Computed values

In<sub>2</sub>GaAl<sub>2</sub>Sb<sub>5</sub> [R3m] was studied in PET-OMat-S (machine-learned potential), where its VRH shear modulus G equals 22.52 GPa, its VRH Young's modulus equals 57.31 GPa, its elastic stiffness constant C<sub>11</sub> equals 75.49 GPa, its elastic stiffness constant C<sub>12</sub> equals 27.51 GPa, its elastic stiffness constant C<sub>13</sub> equals 22.09 GPa and its elastic stiffness constant C<sub>33</sub> equals 83.25 GPa.

Within PET-OMat-S (machine-learned potential), TiNbRu<sub>3</sub>Ga [Amm2] (+1.5% uniaxial strain along [001]) is found to have a lowest optical phonon frequency at Γ (imaginary shown as negative) of 116.6 1/cm.